{"compound": "TaW3S7Se", "space_group": "Cm", "system": "neutral W self-interstitial (W_i), 24-atom cell, μ_i = μ_i(pure element)", "method": "r²SCAN", "remark": "doubtful: it includes the strain energy of another functional's geometry", "formation enthalpy [eV]": 1.7}
{"compound": "CdC4N2H4Cl2", "space_group": "C2/m", "system": "(100) surface, 5.8 Å film", "method": "r²SCAN", "calculated minimum direct band gap [eV]": 2.693}
{"compound": "Cd5HgS2Se4", "space_group": "P3", "method": "r2SCAN+rVV10", "calculated maximum bandgap in the neighbourhood of the Fermi energy [eV]": 0.870, "calculated HOMO-LUMO energy gap ΔE_HL [eV]": 0.870}
{"compound": "(110) SrPtIn4 surface", "space_group": "Cmcm", "system": "4.4 Å slab", "method": "PET-OMat-S (machine-learned potential)", "surface energy per unit area [J m⁻²]": 0.6}
{"compound": "SiO2 (silica)", "space_group": "P2_12_12_1", "system": "Se substitutional on Si (Se_Si) (site 2 of 2), 1 of 8 replaced", "method": "HSE06", "calculated maximum bandgap in the neighbourhood of the Fermi energy [eV]": 5.436, "calculated HOMO-LUMO energy gap ΔE_HL [eV]": 5.436, "experiment": "undoped SiO2 (amorphous, fused silica): band gap 9.0 eV (298 K)"}
{"compound": "YAlO3 (yttrium orthoaluminate)", "space_group": "Pnma", "system": "(001) slab, 7.7 Å slab", "method": "HSE12", "conduction band minimum below the vacuum level [eV]": 2.2}
{"compound": "ZnMn3O7", "space_group": "R-3", "system": "neutral Mn interstitial, 44-atom cell, from the pure elements", "method": "PBEsol", "remark": "not the ground state", "formation enthalpy [eV]": -1.1}
{"compound": "(010) AuGaS2 surface", "space_group": "Cc", "system": "4.2 Å slab", "method": "PBEsol", "surface energy per unit area [J m⁻²]": 0.0}